Computed values

Task: estimate the r²SCAN result for Bi2TeO6 (space group #64) (-2% (100) biaxial strain).
Answer: mean in-plane stress, positive in tension -5.095 GPa

Task: estimate the r²SCAN result for BaAgAl3 (space group #107).
Answer: bulk modulus 57 GPa

Task: estimate the LDA result for SnGe3Se3Te (space group #6).
Answer: electron effective mass 0.41 electron masses

Measurements on unstrained LaGa2 (C32, P6/mmm) find a = 4.33, c = 4.4 Å.
Task: estimate the PBEsol result for LaGa2 (space group #191) (-3.6% (11-20) biaxial strain).
Answer: lattice constant a 4.202 Å, lattice constant c 4.210 Å, density 6.990 g/cm³, mean distance to the nearest neighbour 2.671 Å, shortest distance from Ga to its first shell of neighbours 2.420 Å and longest distance from Ga to its first shell of neighbours 2.481 Å

Experiment gives PbCO3 (Pnma) at ambient pressure a band gap of 4.4 eV.
Q: What does HSE06 give for PbCO3 (space group #59) (at 4 GPa)?
A: The calculated band gap is 4.94 eV.

Q: What does PET-OMAD-S (machine-learned potential) give for CaNiBr6 (space group #148) (remark: without LO-TO splitting)?
A: The highest zone-center phonon is 273 cm⁻¹.

Q: What does GAM give for Pb6CdSnTe8 (space group #10) (remark: doubtful: it includes the strain energy of another functional's geometry)?
A: The formation energy is -0.22 eV per atom.

Task: estimate the r²SCAN result for CaLa3Pt2Si2 (space group #1).
Answer: volume 25.5 Å³ per atom